First-principles data

formula; space group; functional; remark; result; lab value
CeCoAl; Pnma, #62; r2SCAN; -; "mass density 6.85 g/cm3; energy relative to competing phases 32 meV/atom; E_coh per atom 4.53 eV atom⁻¹; Fermi-level density of states 0.36 per eV per atom"; -
Cr2WMoO8; P2, #3; r2SCAN; the magnetic order is undecided; "largest atomic magnetic moment 2.45 μB; magnetization 0.00 T; energy gain of the FM state over the most stable alternative spin configuration -1 meV per magnetic atom"; -
Pb2Fe5O9; C2/m, #12; r2SCAN+U; -; "largest atomic magnetic moment 3.93 μB; magnetization 0.00 T; energy gain of the FM state over the most stable alternative spin configuration -157 meV per magnetic atom"; -
NiAs-type CrTe; -; HSE06; -; theoretical energy band gap 0.00 eV; band gap = 0 eV (B8_1 (NiAs type), metallic, no gap)
BaLaMgRuO6; R3; r2SCAN; -; magnetization M 0.00 Bohr magnetons per atom; -
MgZrNi2Sb2; I-42d, #122; r2SCAN; -; theoretical energy band gap 0.35 eV; -
CdFeS2; R-3m; r2SCAN; -; magnetization M 0.00 Bohr magnetons per atom; -
NbCoBe4; P6/mmm; r2SCAN; -; magnetization M 0.15 Bohr magnetons per atom; -
Rb2NiMn2O6; C2/m; r2SCAN; -; energy relative to competing phases 25 meV/atom; -
CaLu4Au5; Cmcm, #63; r2SCAN; -; cell volume per atom 22.7 A^3/atom; -
Na3PaF8; I4/mmm, #139; r2SCAN; -; theoretical energy band gap 4.94 eV; -
NiMnO2(OH)2; Fdd2, #43; r2SCAN; -; cell volume per atom 7.5 A^3/atom; -